{"compound": "gaseous Ru(CO)2", "system": "name: dicarbonylruthenium", "method": "ωB97M-V//ωB97X-D3(BJ)", "spin multiplicity of the ground state": 1}
{"compound": "pair of neutral Be and Lu atoms in vacuum", "system": "stationary Lu atom bombarded by Be at the stated lab energy, classical treatment, repulsive wall only, lowest state found", "method": "scalar-relativistic r2SCAN", "remark": "not checked against measurements", "nuclear contribution to the stopping cross section at 105 eV [eV Å²]": 23.3, "nuclear contribution to the stopping cross section at 315 eV [eV Å²]": 38.3, "nuclear contribution to the stopping cross section at 1052 eV [eV Å²]": 59.2, "nuclear contribution to the stopping cross section at 3155 eV [eV Å²]": 78.3}
{"compound": "an O vacancy in amorphous In-Zn oxide (In:Zn = 1:2)", "system": "156-atom sample no. 2", "method": "DD-PBE0", "remark": "a learned potential made the glass; not checked against measurements; corrected for the glass's own relaxation", "thermodynamic (+2/0) level measured downwards from the conduction band minimum, with the site optimized separately for each charge state [eV]": -0.07}
{"compound": "H_i near the SiO2/4H-SiC interface, polar (0001) and (000-1) faces", "system": "0.6 Å into the amorphous SiO2 from interface 1, the Si face, (0001), of 4H-SiC against SiO2, bonded to 1 Si at charge +1, bonded to 1 Si at charge -1", "method": "TASK", "remark": "one site in one model; shallow levels aren't counted", "thermodynamically stable charge state with EF at the 4H-SiC valence band maximum [e]": 1, "lowest-formation-energy charge state at the 4H-SiC conduction band minimum [e]": -1}